{"compound": "non-crystalline InGaZnO₄", "system": "O atom (neighbours Ga at 1.83 Å (which has 4 O), Zn at 1.89 Å (4 O), Zn at 2.05 Å (5 O)), undefected host, quenched structure no. 6, broadening width 1 eV, energies corrected to reproduce the experimental peak in ZnO", "method": "r2SCAN with half a core hole", "remark": "not checked against measurements; a learned potential made the glass", "σ_peak (O K-edge absorption, 1st of 3 peaks) [Mb]": 0.98, "O K-edge absorption cross section at the 2nd of 3 peaks [Mb]": 1.10, "O K-edge absorption cross section at the 3rd of 3 peaks [Mb]": 0.42}